HSE06 predicts that the Ca_Ga–Mn_Ga complex in α-GaN (charge +1, spin 1, about Cs symmetry, nucleus: Ga with 4 N at 1.93 to 2.07 Å, 3.17 Å from the atom with the most spin) has a ⁶⁹Ga nuclear quadrupole coupling eQV_zz/h of 29.9 MHz, an EFG asymmetry parameter η of 0.03, a Voronoi spin population of the atom of 0.007 electrons, an atomic s spin population ρs (PAW sphere) of 0.003 electrons and a l = 1 component of the spin population in the atom's PAW sphere of 0.005 electrons.